Simulation summary

Ca1 F4 S2 Y2 (space group I4/mmm), (1 1 0) surface; DFT (r2SCAN); surface energy: 0.75 J/m²